compound, symmetry, functional, result
C11H13N5O6, "P-1, No. 2", r2SCAN+rVV10 shifted to the HSE06 gap, refractive index at 589 nm (at 33° from b) 1.63; refractive index at 589 nm (at 15° from a) 1.79; refractive index at 589 nm (at 25° from c) 1.93
Cs3BaCa2Cl9, P-3m1, r2SCAN+rVV10 shifted to the HSE06 gap, refractive index at 589 nm (across c) 1.65; refractive index at 589 nm (along c) 1.66
UAs2O6, C2/m, r2SCAN+rVV10 shifted to the HSE06 gap, refractive index at 589 nm (at 26° from c) 2.05; refractive index at 589 nm (at 39° from a) 2.22; refractive index at 589 nm (along b) 2.28
C12H9F3N2Si, "P-1, No. 2", r2SCAN+rVV10 shifted to the HSE06 gap, refractive index at 589 nm (at 31° from a) 1.55; refractive index at 589 nm (at 37° from b) 1.90; refractive index at 589 nm (at 59° from c) 2.88
Mn2Na2Br7, "C2/m, No. 12", r2SCAN+U+rVV10 shifted to the HSE06 gap, refractive index at 589 nm (at 22° from a) 1.08; refractive index at 589 nm (along b) 1.60; refractive index at 589 nm (at 27° from c) 1.60
Bi3InTe6, R3m, r2SCAN+rVV10 shifted to the HSE06 gap, refractive index at 589 nm (across c) 5.37; refractive index at 589 nm (along c) 6.01
Tl2CeF6, Immm, r2SCAN shifted to the HSE06 gap, refractive index at 589 nm (along a) 1.86; refractive index at 589 nm (along b) 1.97; refractive index at 589 nm (along c) 1.97
Ba2OAtF, "C2/m, No. 12", r2SCAN+rVV10 shifted to the HSE06 gap, refractive index at 589 nm (at 25° from c) 1.93; refractive index at 589 nm (at 54° from a) 1.97; refractive index at 589 nm (along b) 1.98
β-MnB4O7, -, r2SCAN+U shifted to the HSE06 gap, refractive index at 589 nm (along a) 1.72; refractive index at 589 nm (along b) 1.73; refractive index at 589 nm (along c) 1.75
C16H16O5, "P21, No. 4", r2SCAN+rVV10 shifted to the HSE06 gap, refractive index at 589 nm (at 30° from a) 1.72; refractive index at 589 nm (along b) 1.72; refractive index at 589 nm (at 30° from c) 1.97
PrCsSiO4, "P21/m, No. 11", r2SCAN shifted to the HSE06 gap, refractive index at 589 nm (nearly perpendicular to the ab plane) 1.72; refractive index at 589 nm (along b) 1.72; refractive index at 589 nm (at 4° from a) 1.76
Dy3NS3, "Pnma, No. 62", r2SCAN shifted to the HSE06 gap, refractive index at 589 nm (along a) 2.67; refractive index at 589 nm (along b) 2.68; refractive index at 589 nm (along c) 2.66
CrCa2SrF8, "Pmmm, No. 47", r2SCAN+U shifted to the HSE06 gap, refractive index at 589 nm (along a) 1.47; refractive index at 589 nm (along b) 1.48; refractive index at 589 nm (along c) 1.49
RhGeTe3, "R-3, No. 148", r2SCAN+rVV10 shifted to the HSE06 gap, refractive index at 589 nm (across c) 4.65; refractive index at 589 nm (along c) 3.50
InScTeSe, "R3m, No. 160", r2SCAN+rVV10 shifted to the HSE06 gap, refractive index at 589 nm (across c) 4.08; refractive index at 589 nm (along c) 4.20
InAgTeS, "Cc, No. 9", r2SCAN+rVV10 shifted to the HSE06 gap, refractive index at 589 nm (at 24° from c) 3.07; refractive index at 589 nm (at 11° from a) 3.12; refractive index at 589 nm (along b) 3.15
AlHg2CuS4, "I-4, No. 82", r2SCAN shifted to the HSE06 gap, refractive index at 589 nm (across c) 2.88; refractive index at 589 nm (along c) 2.79
Rb2HgNpCl6, R-3, r2SCAN+rVV10 shifted to the HSE06 gap, refractive index at 589 nm (across c) 2.05; refractive index at 589 nm (along c) 1.96
Rb3NbF7, Cm, r2SCAN shifted to the HSE06 gap, refractive index at 589 nm (at 5° from a) 1.46; refractive index at 589 nm (along b) 1.47; refractive index at 589 nm (nearly perpendicular to the ab plane) 1.47
Pb2CaSrBr8, "P2/m, No. 10", r2SCAN shifted to the HSE06 gap + SOC, refractive index at 589 nm (at 37° from c) 2.05; refractive index at 589 nm (at 37° from a) 2.09; refractive index at 589 nm (along b) 2.12
C11H13NO, P21, r2SCAN+rVV10 shifted to the HSE06 gap, refractive index at 589 nm (along c) 1.74; refractive index at 589 nm (along b) 1.76; refractive index at 589 nm (perpendicular to the bc plane) 1.78
C10H12O4, "P21, No. 4", r2SCAN+rVV10 shifted to the HSE06 gap, refractive index at 589 nm (at 51° from c) 1.58; refractive index at 589 nm (along b) 1.60; refractive index at 589 nm (at 33° from a) 1.66
MoCeBO6, "P21/c, No. 14", r2SCAN+U shifted to the HSE06 gap, refractive index at 589 nm (along b) 2.02; refractive index at 589 nm (perpendicular to the ab plane) 2.03; refractive index at 589 nm (along a) 2.04
Fe2Ca3O5Br2, "I4/mmm, No. 139", r2SCAN+U+rVV10 shifted to the HSE06 gap, refractive index at 589 nm (across c) 2.10; refractive index at 589 nm (along c) 2.06